Simulation summary

[DFT-r2SCAN] Pt4ScSr2Ge3 (P-4m2, #115): per-atom electron population of the occupied Sc(3d) states = 1.8, occupied Sc 3d band centre relative to EF = -2.65 eV, per-atom electron population of the occupied Pt(5d) states = 9.1, occupied Pt 5d band centre relative to EF = -3.71 eV, per-atom electron population of the occupied Ge(4s) states = 1.5, occupied Ge 4s band centre relative to EF = -9.13 eV
[DFT-r2SCAN] ScAg2Si2 (I4/mmm): per-atom electron population of the occupied Sc(3d) states = 1.9, occupied Sc 3d band centre relative to EF = -2.16 eV, per-atom electron population of the occupied Ag(4d) states = 9.7, occupied Ag 4d band centre relative to EF = -6.02 eV, per-atom electron population of the occupied Si(3p) states = 3.4, occupied Si 3p band centre relative to EF = -3.89 eV
[DFT-r2SCAN] Mo8NbTa3 (Immm, #71): per-atom electron population of the occupied Ta(5d) states = 3.9, occupied Ta 5d band centre relative to EF = -2.41 eV, per-atom electron population of the occupied Nb(4d) states = 4.1, occupied Nb 4d band centre relative to EF = -2.39 eV, per-atom electron population of the occupied Mo(4d) states = 5.2, occupied Mo 4d band centre relative to EF = -2.46 eV
[DFT-r2SCAN] Au5Ca6P (Cmmm, #65): per-atom electron population of the occupied Au(5d) states = 9.9, occupied Au 5d band centre relative to EF = -4.73 eV, per-atom electron population of the occupied P(3p) states = 4.8, occupied P 3p band centre relative to EF = -2.35 eV